{"formula": "Al3Ir4Fe", "sg": "P4/mmm", "xc": "DFT-r2SCAN", "E_f [eV per atom]": -0.8}
{"formula": "GaPtSi2", "sg": "P-3m1", "xc": "DFT-r2SCAN", "E_f [eV per atom]": -0.3}
{"formula": "RbAlSe2O8", "sg": "P-3", "xc": "DFT-r2SCAN", "E_f [eV per atom]": -1.5}
{"formula": "Ag3Hf2B3", "sg": "Cmcm", "xc": "DFT-r2SCAN", "E_f [eV per atom]": -0.6}
{"formula": "HfFeMnN3", "sg": "Pc", "xc": "DFT-r2SCAN", "E_f [eV per atom]": -0.9}
{"formula": "Ru3W", "sg": "Pmma", "xc": "DFT-r2SCAN", "E_f [eV per atom]": 0.0}
{"formula": "TiNdTe3", "sg": "Cmcm", "xc": "HSE06+D3", "E_f [eV per atom]": -1.3}
{"formula": "zincblende CoO", "xc": "r²SCAN+U+rVV10", "E_f [eV per atom]": -1.2, "measured": "CoO (cubic, Fm-3m): formation enthalpy -239.3 kJ/mol (298 K)"}
{"formula": "Ti2Rb4NH2OF15", "sg": "P1", "xc": "DFT-r2SCAN", "E_f [eV per atom]": -2.9}
{"formula": "Hf2TeO6", "sg": "P21/c", "xc": "r²SCAN+rVV10", "E_f [eV per atom]": -2.9}
{"formula": "IrMgAs2Se6", "sg": "C2/m", "xc": "r²SCAN+rVV10", "E_f [eV per atom]": -0.4}
{"formula": "In3Rh4Zr", "sg": "I4/mmm", "xc": "DFT-r2SCAN", "E_f [eV per atom]": -0.7}
{"formula": "Mn3Ti3GeSi2", "sg": "P-62m", "xc": "DFT-r2SCAN", "E_f [eV per atom]": -0.6}
{"formula": "GeTeSe", "sg": "P2/m", "xc": "r²SCAN+rVV10", "E_f [eV per atom]": -0.1}
{"formula": "Ba2La2NbAs5", "sg": "P-1", "xc": "DFT-r2SCAN", "E_f [eV per atom]": -1.2}
{"formula": "Al2ZnSi2", "sg": "P42/nmc", "xc": "DFT-r2SCAN", "E_f [eV per atom]": 0.1}
{"formula": "BiPtLa2Sb", "sg": "R3m", "xc": "r²SCAN+D4", "E_f [eV per atom]": -1.3}
{"formula": "SnAl2ZnO6", "sg": "R3", "xc": "r²SCAN+rVV10", "E_f [eV per atom]": -2.5}
{"formula": "Na7K2Sb3", "sg": "I4/mmm", "xc": "HSEsol", "E_f [eV per atom]": -0.5}
{"formula": "In2MgSrO5", "sg": "Pbam", "xc": "DFT-r2SCAN", "E_f [eV per atom]": -2.3}
{"formula": "Sr8Co3Ga4CrAs4O12", "sg": "P-42m", "xc": "DFT-r2SCAN", "E_f [eV per atom]": -2.1}
{"formula": "Hg2GeBi4", "sg": "P21/m", "xc": "r²SCAN+rVV10", "E_f [eV per atom]": 0.0}
{"formula": "NiCo4La", "sg": "P-6m2", "xc": "DFT-r2SCAN", "E_f [eV per atom]": 0.0}
{"formula": "Co2NdGe2", "sg": "I4/mmm", "xc": "DFT-r2SCAN", "E_f [eV per atom]": -0.5}
{"formula": "PrSrBaSbO6", "sg": "F-43m", "xc": "DFT-r2SCAN", "E_f [eV per atom]": -2.8}
{"formula": "LaNiSb2", "sg": "P4/nmm", "xc": "r²SCAN+rVV10", "E_f [eV per atom]": -0.9}
{"formula": "Mg5Ni2O8", "sg": "Immm", "xc": "r²SCAN+U", "E_f [eV per atom]": -2.4}
{"formula": "Sc2Te2S", "sg": "C2/c", "xc": "r²SCAN+rVV10", "E_f [eV per atom]": -1.7}
{"formula": "MoSn2O4", "sg": "P21/c", "xc": "r²SCAN+rVV10", "E_f [eV per atom]": -1.7}
{"formula": "Sb4As2Te3", "sg": "R-3m", "xc": "r²SCAN+D4", "E_f [eV per atom]": 0.0}
{"formula": "CsFeSiO4", "sg": "F-43m", "xc": "r²SCAN+U", "E_f [eV per atom]": -2.4}
{"formula": "ZnCu2As2", "sg": "P42/nmc", "xc": "r²SCAN+rVV10", "E_f [eV per atom]": 0.0}